Simulation summary

1. (110)-oriented orthorhombic chromium(III) vanadate surface (Cmcm), 9.2 Å film: PBEsol magnetization M 0.50 μB per atom
2. CdMnCl4 (C2/m), free-standing 2D crystal, 2 layers: LDA magnetization M 0.83 μB per atom
3. NaMnSb (P4/nmm): PBEsol (remark: not the ground state) magnetization M 1.23 μB per atom
4. B2 CoFe (Pm-3m): PBE magnetization M 2.27 μB per atom; vs expt.: saturation moment per atom 2.35 μB (CuZn type, 0 K, ordered state)
5. (100)-oriented FeNiTlS2 surface (I-4m2), 5.5 Å film: PBE (remark: not the ground state) magnetization M 0.06 μB per atom
6. Ti2VSnS4Se4, sheet: PBEsol magnetization M 0.09 μB per atom
7. vanadium(IV) oxide, (100) slab, about 9 Å thick: AM05 magnetization M 0.33 μB per atom
8. MnFeTe2 (P-3m1), (11-20) surface, 8.3 Å film: RPBE magnetization M 1.71 μB per atom